Calculations on Si on Ga's site with added H near the interface of amorphous SiO2 on amorphous InGaZnO4 (model 2) (4.2 Å into the amorphous InGaZnO4 from interface 1) with HISS (remark: one site in one model; not checked against measurements) yield a reaction energy of passivation with H2 as the atomic reservoir, E_F at midgap of amorphous InGaZnO4 (negative if exothermic) of -1.60 eV.